First-principles data

orthorhombic HfTiNi [Pnma] by optB88-vdW (remark: doubtful: it includes the strain energy of another functional's geometry) -> E_f -0.35 eV/atom
trigonal RePt2SSe5 [P3m1] by PBEsol (remark: doubtful: it includes the strain energy of another functional's geometry) -> E_f -0.21 eV/atom
trigonal ordered W0.5Mo0.5AsBr [P3m1], +2% biaxial strain parallel to (0001), zero out-of-plane strain by evGW0@PBEsol -> theoretical band gap 0.89 eV
Cu3Co2PtNi2 [Fmmm] by LDA -> magnetic moment 0.55 μB/atom